First-principles data

DD-r2SCANH gives hexagonal La₂O₃ in No. 164 (+2.4% biaxial strain parallel to (10-10), zero out-of-plane strain) a calculated electronic band gap of 5.91 eV. Experimentally, unstrained La2O3 (P-3m1) has a band gap of 6.0 eV.
PBEsol+D3(BJ) predicts that monoclinic N2 S1 Sb1 Se1 in No. 12 has a calculated electronic band gap of 0.00 eV.
DFT-HSE06 gives rhombohedral As5 B2 Ga3 in No. 160 a calculated electronic band gap of 0.83 eV.
DFT-HSE06 gives tetragonal Ba2 Br1 O3 Tl1 in No. 129 a calculated electronic band gap of 1.02 eV.